| Compound | Space group | Case | Functional | Result |
|---|---|---|---|---|
| Cs₂Te₃ | Cmc2₁, orthorhombic | - | DFT (r2SCAN) | magnetization M 0.00 Bohr magnetons per atom |
| AlVO4 | P-1 | - | Meep, on r2SCAN+U with the gap of HSE06 | WGP extinction ratio at 365 nm 0.0 dB; wire-grid polarizer transmittance at 365 nm 96 % |
| CdZnTeS | R3m, rhombohedral | (011̄8) face | r2SCAN+rVV10 | surface energy σ 0.50 J/m^2 |
| LuAsO4 | I41/amd | - | hybrid DFT (HSE06) | magnetization M 0.00 Bohr magnetons per atom |
| ZnIn₂O₄ | P4₁22, tetragonal | - | DFT (r2SCAN) | magnetization M 0.00 Bohr magnetons per atom |
| Ge₃Si | P4̄m2, tetragonal | - | DFT (r2SCAN) | mass density 4.63 g/cm3; E_hull (compound itself excluded from the hull) 8 meV per atom; atomisation energy per atom 4.07 eV atom⁻¹ |
| SrBi2O4 | C2/m | - | DD-RSH-CAM with spin-orbit coupling | calculated energy band gap 4.44 eV |
| SiSe | Pnma, orthorhombic | - | HSE06 with spin-orbit coupling | ΔE_g (smallest vertical gap minus band gap, HSE06 with SOC) 0.33 eV; decrease in the HSE06 bandgap on including SOC 0.01 eV |